Compound & Symmetry & Theory & Remark & Configurational energy (Pmma ordering taken as zero) [meV/atom] \\
\hline
Sc$_{2}$CoNiZn$_{2}$ & Pmna, No. 53 & WC & doubtful: it includes the strain energy of another functional's geometry & -0.622 \\
ZrTaV$_{4}$ & I2$_{1}$2$_{1}$2$_{1}$, No. 24 & HSE06 & doubtful: it includes the strain energy of another functional's geometry & -2.402 \\
ordered Sr$_{1.5}$Ca$_{1.5}$Zn & Pmm2, No. 25 & WC & doubtful: it includes the strain energy of another functional's geometry & 0.568 \\